First-principles data

When CH3CH2OH* → CH3CHOH* + H* on Ru(0001) already carrying 5.9 × 10¹⁴ CH3/cm² (cell cross-section 1.02 nm^2) is calculated with RPBE//rev-vdW-DF2 (remark: it binds differently on the clean surface), the transition-state energy relative to that on the clean surface, both referenced to the gas phase is 0.67 eV.